DFT results

An inhibitor layer of 1-hexyne (bound by BuCCH + OH* → C6H9* + H2O) on amorphous HfO2 with 6.7 OH per nm² (1.19 nm² cell) was studied in rev-vdW-DF2//r2SCAN+rVV10 (remark: r2SCAN+rVV10 missed its lab check on layers' densities and losses; one patch of a glass that a learned potential made; the full layer is unfavourable at 200 °C and 100 Pa), where its θ_sat, until sites run out or further molecules gain over 0.7 eV less than the first equals 5.9 molecules per nm².
tetragonal Mg1 Ru2 Sc3 (P4/mmm, no. 123) was studied in PBEsol (remark: not checked against measurements), where its ρ₀λ product along a (constant mean free path approximation) equals 12.7 ×10⁻¹⁶ Ω m², its ρ₀λ product along c (constant mean free path approximation) equals 10.7 ×10⁻¹⁶ Ω m² and its product of bulk resistivity and electron mean free path, averaged over current directions, with constant mean free path equals 12.0 ×10⁻¹⁶ Ω m².
Within HSE06 (partly with r2SCAN force constants) + T-matrix and Boltzmann transport, Ge_{B} in zinc-blende BN (q = +1, without phonon-carrier scattering) (remark: the same calculation in r2SCAN missed its lab check on dopants that give free carriers; the defect's scattering is probably a little low; from a small supercell, whose images affect the defect strongly) is found to have a κ_L at 300 K with 1 × 10¹⁷ defects/cm³ of 900 W/m·K, a lattice component of the thermal conductivity at 300 K with 1 × 10¹⁸ defects per cm³ of 863 W/m·K, a κ_L at 300 K with 1 × 10¹⁹ defects/cm³ of 702 W/m·K, a κ_latt(300 K) at a defect concentration of 1×10²⁰ cm⁻³ of 373 W/m·K and a lattice thermal conductivity at 300 K for a defect concentration of 1 × 10²¹ cm⁻³ of 118 W/m·K.
Within r2SCAN-D4//PBE0-D3(BJ), the gas-phase reaction Mo(NH2)5 → Mo(NH2)4 + NH2 (remark: not checked against measurements) is found to have an enthalpy of bond dissociation at 298 K of 279.9 kJ/mol.
Co(CH2CHCH2)(CO)* → Co(CH2CHCH2)* + CO* on Co/Si-terminated CoSi(100) was studied in r2SCAN+rVV10//rev-vdW-DF2 (remark: the same calculation in rev-vdW-DF2 missed its lab check; the slab's lower magnetic state isn't used), where its reaction barrier measured from the adsorbed reactant equals 0.32 eV.
Within r2SCAN, an O atom (bonded to 1 In and 2 Zn; 3.53 Å from the defect) at an O vacancy holding one H (charge -1; as H on metal; the missing O was bonded to 1 In, 1 Ga and 1 Zn; nearest metals In at 1.7 Å, Zn at 1.8 Å, Ga at 2.3 Å, In at 3.7 Å and In at 4.2 Å) in low-density a-InGaZnO4 (ρ = 4.75 g/cm³) (remark: not checked against measurements; a learned potential made the glass; metals trap two of the electrons, and in HSE06 such forms are almost never as stable as charge +1; without the cell's charged background, about 0.2 eV higher per unit of positive charge; with the core hole its sign may differ) is found to have an initial-state ΔBE(O 1s) vs. the O mean in the defect-free film of -0.24 eV and an O 1s binding energy shift without final-state effects, relative to the same atom in the absence of the defect of 0.07 eV.
gaseous InMe2Ph (name: dimethyl(phenyl)indium) was studied in ωB97M-V//ωB97X-D3(BJ) (remark: not checked against measurements), where its vertical IE equals 8.88 eV, its adiabatic ionization energy equals 8.08 eV, its EA_ad equals 0.44 eV and its negative-ion vertical detachment energy equals 1.21 eV.
Bis(acetylacetonato)dioxomolybdenum adsorbed on a full inhibitor layer of (dimethylamino)trimethylsilane (bound by SiMe3(NMe2) → SiC5H14N* + ½ H2; 2.0 per nm²) on clean (110) facet of Mo (surface cell area 1.54 nm², p = 10 Pa) was studied in transition-state theory on optB88-vdW//r2SCAN+rVV10 (remark: not checked against measurements; the inhibitors move aside, over an unknown barrier; with estimated vibrations), where its log10 of the fractional coverage of physisorbed or chemisorbed intact molecules in equilibrium with the gas at 250 °C, not counting reactions equals 0.0.
Within HSE06 on r2SCAN geometries (VASP), Ge on C's site at the intrinsic stacking fault on (111) in C (Fd-3m) (charge 0, relative to its site in the bulk) (remark: not checked against measurements) is found to have a segregation energy in a hexagonally stacked layer 0.3 Å from the fault centre of -0.490 eV and a segregation energy in a hexagonally stacked layer 1.8 Å from the fault centre of -0.260 eV.
Within PBEsol ΔSCF on r2SCAN+rVV10 geometries, a surface Ta atom (bonded to 5 N, and to Cl of the adsorbate; 0.6 Å below the adsorbate-free surface's top heavy atom; one of 4 alike) beside reacted SiCl4 (split into Si (on N) and 4 × Cl (on Ta)) on structurally distorted (100)-oriented cubic TaN with a bare surface (surface concentration Γ = 0.65 nm⁻²) (remark: its lab check passed, but had no case like this; the thin slab distorts; the surface is metastable, as it has a lower form; the slab is probably too thin, so it may be 0.4 eV off; its calibration, in a metal, may not carry over; other products may be lower) is found to have a BE(Ta 4f7/2) relative to the Fermi edge with single-line experimental calibration of 23.77 eV.
Within RPBE-D3//r2SCAN+rVV10, CF2 adsorbed on bare wurtzite ZnO(10-10) (coverage 0.75 per nm², intact) (remark: not checked against measurements; a bond of the surface opens) is found to have an adsorption energy (negative if bound) of -2.10 eV.
Within transition-state theory on optB88-vdW//r2SCAN+rVV10 (no better than guessing on published processes), the initial uptake of (tert-butylimido)tris(dimethylamido)tantalum after the inhibitor aniline (100 Pa; a full layer wherever it stays) on bare W(110) surface relative to amorphous SiO2 with 4.1 OH nm⁻² (at 10 Pa precursor) (remark: r2SCAN+rVV10 missed its lab check on sticking probabilities; first steps on ideal surfaces, not a film's selectivity; one patch of a glass that a learned potential made; the slab has a lower form; this approach missed its lab check on selectivity; uptake on W(110) is rough) is found to have a log10(R_W(110)/R_SiO2) for uptake at 150 °C of -2.0, a log10(R_W(110)/R_SiO2) for uptake at 250 °C of -3.7 and a log10(R_W(110)/R_SiO2) for uptake at 350 °C of -4.8.